Simulation summary

F₃Xe (space group P2₁/c, #14) by vdW-DF-cx (remark: doubtful: it includes the strain energy of another functional's geometry) → enthalpy of formation -0.7 eV atom⁻¹
BaCoFeP₂ (space group C2, #5) by r2SCAN+rVV10 (remark: doubtful: it includes the strain energy of another functional's geometry) → enthalpy of formation -0.8 eV atom⁻¹